homogeneous gas-phase silylation step SiH(CH$_3$)$_3$ + Si$_2$H$_6$ → CH$_3$Si(CH$_3$)$_2$SiH$_3$ + SiH$_4$ / PBE0-D3(BJ)//ωB97X-D3(BJ) (remark: not checked against measurements) / heat of reaction ΔH at 298 K: 2.5 kJ mol⁻¹
the gas-phase reaction Al(C2H5)2(dmap) → Al(dmap) + CH3CH2CH2CH3, dmap: 1-dimethylamino-2-propoxide / ωB97M(2)//PBE0-D3(BJ) (remark: not checked against measurements) / ΔH$_{rxn}$ at 298 K: 126.0 kJ mol⁻¹
the gas-phase reaction Mo(acac)3 + NH3 → Mo(NH2)(acac)2 + Hacac, acac: acetylacetonato / ωB97M-V//PBE0-D3(BJ) (remark: not checked against measurements) / heat of reaction at 298 K (ΔH, negative if exothermic): 163.1 kJ mol⁻¹ / ΔG$_{rxn}$ at 298 K and 1 bar: 144 kJ mol⁻¹ / ΔG$_{rxn}$ at 500 K and 1 bar: 129 kJ mol⁻¹ / ΔG$_{rxn}$ at 700 K and 1 bar: 114 kJ mol⁻¹
the gas-phase reaction ZnMe2 + H2O → ZnMe(OH) + CH4 / PBE0-D3(BJ) (remark: not checked against measurements) / heat of reaction at 298 K (ΔH, negative if exothermic): -59.8 kJ mol⁻¹ / ΔS of reaction at T = 298 K and p = 1 bar: 2 J/(mol K)
gas-phase reaction ZnF2 + H2S → ZnF(SH) + HF / CCSD(T)//PBE0-D3(BJ) (remark: not checked against measurements) / heat of reaction at 298 K (ΔH, negative if exothermic): -36.5 kJ mol⁻¹
gas-phase reaction Al(hfac)(CH3)2 → Al(CH3)2 + hfac, hfac: hexafluoroacetylacetonate / ωB97M(2)//PBE0-D3(BJ) (remark: not checked against measurements) / ΔH$_{rxn}$ at 298 K: 585.0 kJ mol⁻¹
gas-phase reaction iPr-dad → CH3CH(CH3)NCHCHNCHCH3 + CH3, iPr-dad: 1,4-diisopropyl-1,4-diazabutadiene / CCSD(T)//PBE0-D3(BJ) / ΔH$_{rxn}$ at 298 K: 298.3 kJ mol⁻¹
gas-phase reaction InF$_3$ + HI → InF$_2$I + HF / PBE0-D3(BJ)//ωB97X-D3(BJ) / heat of reaction ΔH at 298 K: -101.5 kJ mol⁻¹
gas-phase oxidative-addition reaction [Rh(acac)(CO)] + H$_2$O → [RhH(acac)(OH)(CO)], acac: acetylacetonate / PBE0-D3(BJ)//ωB97X-D3(BJ) (remark: the same calculation in ωB97M-V missed its lab check on transition metals' reaction enthalpies) / heat of reaction ΔH at 298 K: -25.3 kJ mol⁻¹
gas-phase reaction HfCl4 + Si(NH2)(OSiH3)3 → Hf(NH2)Cl3 + SiCl(OSiH3)3, second reactant: a molecular model of an amino group on oxide; surface modeled: silicon oxynitride / CCSD(T)//ωB97X-D3(BJ) (remark: not checked against measurements; the pair has a much lower bound form, so the molecule may stay on the site instead) / heat of reaction ΔH at 298 K: 45.6 kJ mol⁻¹
the gas-phase reaction V(NMe2)4 + NH3 → V(NH2)(NMe2)3 + HNMe2 / ωB97M(2)//PBE0-D3(BJ) (remark: not checked against measurements) / heat of reaction at 298 K (ΔH, negative if exothermic): 21.8 kJ mol⁻¹
the gas-phase reaction Si(CH3)3(NHSi(CH3)3) + cyclo[OSiH2OSiH2OSiH2] → Si(CH3)3(NHSiH2OSiH2OSiH2OSi(CH3)3), second reactant: a molecular model of a siloxane ring of three Si; surface modeled: silica / PW6B95-D3(BJ)//ωB97X-D3(BJ) (remark: not checked against measurements) / heat of reaction ΔH at 298 K: -56.1 kJ mol⁻¹
gas-phase reaction P(NMe2)3 + NH3 → P(NH2)(NMe2)2 + HNMe2 / ωB97M-V//PBE0-D3(BJ) (remark: not checked against measurements) / heat of reaction at 298 K (ΔH, negative if exothermic): 12.0 kJ mol⁻¹ / ΔG$_{rxn}$ at 298 K and 1 bar: 5 kJ mol⁻¹ / ΔG$_{rxn}$ at 500 K and 1 bar: -1 kJ mol⁻¹ / ΔG$_{rxn}$ at 700 K and 1 bar: -6 kJ mol⁻¹
gas-phase ligand exchange Zn(CH3)2 + Zn(C2H5)2 → Zn(C2H5)(CH3) + Zn(C2H5)(CH3) / PW6B95-D3(BJ)//ωB97X-D3(BJ) (remark: not checked against measurements) / heat of reaction ΔH at 298 K: 0.2 kJ mol⁻¹
the gas-phase reaction W(NEtMe)5 → WH(NEtMe)4 + MeN=CHMe / r2SCAN-D4//PBE0-D3(BJ) (remark: not checked against measurements) / heat of reaction at 298 K (ΔH, negative if exothermic): 109.3 kJ mol⁻¹
gas-phase ligand-exchange reaction SiF$_4$ + Si$_2$H$_6$ → SiHF$_3$ + SiH$_3$SiH$_2$F / PBE0-D3(BJ)//ωB97X-D3(BJ) (remark: not checked against measurements) / heat of reaction ΔH at 298 K: 27.9 kJ mol⁻¹
the gas-phase ligand exchange Cu(Me-amd) + Zn(C2H5)2 → Cu(C2H5) + Zn(Me-amd)(C2H5), Me-amd: N,N'-dimethylacetamidinate / PBE0-D3(BJ)//ωB97X-D3(BJ) (remark: not checked against measurements) / heat of reaction ΔH at 298 K: -35.8 kJ mol⁻¹
gas-phase reaction SiHMe(OEt)2 → Si(OEt)2 + CH4 / CCSD(T)//PBE0-D3(BJ) / heat of reaction at 298 K (ΔH, negative if exothermic): 129.0 kJ mol⁻¹
gas-phase reaction AlCpI2 → AlI2 + Cp / CCSD(T)//PBE0-D3(BJ) (remark: not checked against measurements) / ΔH$_{rxn}$ at 298 K: 322.4 kJ mol⁻¹
gas-phase reaction PH2(tBu) + HF → PH2F + isobutane / r2SCAN-D4//PBE0-D3(BJ) / heat of reaction at 298 K (ΔH, negative if exothermic): -27.0 kJ mol⁻¹
gas-phase reaction BiH2(NEt2) → BiH2(NHEt) + C2H4 / ωB97M-V//PBE0-D3(BJ) (remark: not checked against measurements) / heat of reaction at 298 K (ΔH, negative if exothermic): 71.9 kJ mol⁻¹ / ΔG$_{rxn}$ at 298 K and 1 bar: 22 kJ mol⁻¹ / ΔG$_{rxn}$ at 500 K and 1 bar: -12 kJ mol⁻¹ / ΔG$_{rxn}$ at 700 K and 1 bar: -46 kJ mol⁻¹
gas-phase reaction WCl5 + Si(OH)(NH2)3 → W(OSi(NH2)3)Cl4 + HCl, second reactant: a molecular model of a silanol on nitride; surface modeled: silicon nitride / PBE0-D3(BJ)//ωB97X-D3(BJ) (remark: not checked against measurements; strong spin-orbit coupling is left out) / heat of reaction ΔH at 298 K: -60.6 kJ mol⁻¹
gas-phase reaction Ir(acac)(cod) → Ir(CH3)(cod) + CH3C(O)CHCO, acac: acetylacetonate, cod: 1,5-cyclooctadiene / CCSD(T)//PBE0-D3(BJ) (remark: not checked against measurements) / ΔH$_{rxn}$ at 298 K: 317.6 kJ mol⁻¹
gas-phase ligand-exchange reaction SnCl$_4$ + Zn(C$_2$H$_5$)$_2$ → Sn(C$_2$H$_5$)Cl$_3$ + Zn(C$_2$H$_5$)Cl / r2SCAN-D4//ωB97X-D3(BJ) (remark: not checked against measurements) / heat of reaction ΔH at 298 K: -104.9 kJ mol⁻¹
gas-phase reaction AlCl2(NEt2) → AlCl2(NHEt) + C2H4 / PBE0-D3(BJ) (remark: not checked against measurements) / heat of reaction at 298 K (ΔH, negative if exothermic): 85.7 kJ mol⁻¹ / ΔS of reaction at T = 298 K and p = 1 bar: 172 J/(mol K)
gas-phase ligand-exchange reaction ScCl$_3$ + AlI$_3$ → ScCl$_2$I + AlClI$_2$ / CCSD(T)//ωB97X-D3(BJ) (remark: not checked against measurements) / heat of reaction ΔH at 298 K: 0.9 kJ mol⁻¹
gas-phase reaction WCl5 + Si(OCH3)(OSiH3)3 → W(CH3O)Cl4 + SiCl(OSiH3)3, second reactant: a molecular model of a methoxy group; surface modeled: silica / PW6B95-D3(BJ)//ωB97X-D3(BJ) (remark: not checked against measurements; strong spin-orbit coupling is left out) / heat of reaction ΔH at 298 K: -23.1 kJ mol⁻¹
gas-phase reaction SiClI3 → SiClI2 + I / r2SCAN+rVV10//PBE0-D3(BJ) / ΔH$_{rxn}$ at 298 K: 264.6 kJ mol⁻¹
homogeneous gas-phase silylation step SiBr$_4$ + Si$_2$H$_6$ → SiH$_3$SiBr$_3$ + SiH$_3$Br / CCSD(T)//ωB97X-D3(BJ) (remark: not checked against measurements) / heat of reaction ΔH at 298 K: -12.5 kJ mol⁻¹
gas-phase reaction TiCl4 + H2S → TiCl3(SH) + HCl / CCSD(T)//PBE0-D3(BJ) (remark: not checked against measurements) / heat of reaction at 298 K (ΔH, negative if exothermic): 50.8 kJ mol⁻¹
the gas-phase ligand exchange AlCl3 + BH3 → AlHCl2 + BH2Cl / PBE0-D3(BJ)//ωB97X-D3(BJ) (remark: not checked against measurements) / heat of reaction ΔH at 298 K: 41.8 kJ mol⁻¹
gas-phase reaction Ir(CH2CHCH2)(CO)3 → Ir(CH2CHCH2)(CO)2 + CO / CCSD(T)//PBE0-D3(BJ) (remark: not checked against measurements) / ΔH$_{rxn}$ at 298 K: 61.7 kJ mol⁻¹